reaction MoCp2Cl2* + Al(CH3)3* → MoCp2Cl* + Al(CH3)3Cl* on Mo(110)
functional: harmonic transition-state theory on optB88-vdW//rev-vdW-DF2
remark: the same calculation in rev-vdW-DF2 missed its lab check on barriers; the barrier may be far too high, as the path may not begin at the reactant's lowest pose; DFT didn't follow the whole path
log10 of the forward reaction rate per site in s⁻¹ at unit coverages and 200 °C: 2.5
log10 of the forward reaction rate per site in s⁻¹ at unit coverages and 300 °C: 4.3
log10 of the forward reaction rate per site in s⁻¹ at unit coverages and 400 °C: 5.5